HSE06 on r2SCAN geometries run on amorphous In-Zn mixed oxide with a molar In-to-Zn ratio of 1:2, Zn atom (bonded to 4 O; 3.43 Å from the defect) at interstitial H (charge -1; as a hydroxyl; nearest metals Zn at 2.3 Å, In at 2.4 Å, Zn at 2.5 Å, Zn at 2.6 Å and In at 3.1 Å) (remark: such values missed their lab check; a learned potential made the glass; it may ionize in a larger cell; metals trap two of the electrons, and in HSE06 such forms are almost never as stable as charge +1; includes a lasting rearrangement of the glass; the sign means little, as η is near 1) finished: quadrupole coupling C_Q of ⁶⁷Zn = -8.0 MHz
r2SCAN run on amorphous In-Zn mixed oxide with a molar In-to-Zn ratio of 1:5, Zn atom (bonded to 4 O; 3.24 Å from the defect) at an O vacancy holding one H (charge +1; as H on metal; the missing O was bonded to 4 Zn; nearest metals Zn at 1.9 Å, Zn at 2.0 Å, Zn at 2.0 Å, Zn at 2.6 Å and In at 3.0 Å) (remark: such values missed their lab check; a learned potential made the glass; the sign means little, as η is near 1) finished: quadrupole coupling C_Q of ⁶⁷Zn = -15.6 MHz, field-gradient asymmetry η = 0.93
r2SCAN run on amorphous mixed oxide of indium, gallium and zinc in the atomic proportions 2:3:1, Zn atom (bonded to 5 O; 2.75 Å from the defect) at interstitial H (charge +1; as a hydroxyl; nearest metals Ga at 2.6 Å, Ga at 2.6 Å, In at 2.7 Å, Zn at 2.8 Å and Ga at 2.8 Å) (remark: such values missed their lab check; a learned potential made the glass; includes a lasting rearrangement of the glass) finished: quadrupole coupling C_Q of ⁶⁷Zn = -15.3 MHz, field-gradient asymmetry η = 0.49
LAK on r2SCAN geometries run on amorphous In-Ga-Zn oxide (In:Ga:Zn = 4:2:3), Zn atom (with a share of the trapped electrons; neighbours O at 1.94 and 2.05 Å; H at 1.69 Å; nearest metal Ga at 2.46 Å; 1.45 Å from the defect) at an O vacancy with one H 2.2 Å away (charge -1; as H on metal; the missing O was bonded to 1 In, 1 Ga and 2 Zn; the metals nearest to the vacant site are Zn at 1.4 Å, Ga at 1.5 Å, Zn at 2.0 Å, In at 2.4 Å and Zn at 3.4 Å) (remark: such values missed their lab check; a learned potential made the glass; it may ionize in a larger cell; metals trap two of the electrons, and in HSE06 such forms are almost never as stable as charge +1) finished: quadrupole coupling C_Q of ⁶⁷Zn = 11.3 MHz, field-gradient asymmetry η = 0.60